DFT results

## Hg3Se2Te (010) in Cc, 13.3 Å thick
GGA-PBEsol results
calculated lowest direct bandgap: 0.210 eV

## ordered Sr0.5Ca0.5Si2 in I-4m2, Zr at the Ca position, substituted fraction x = 1/5
LDA results
near-Fermi-level density of states (DOS, window half-width ≈ 0.4 eV): 0.310 states/eV per atom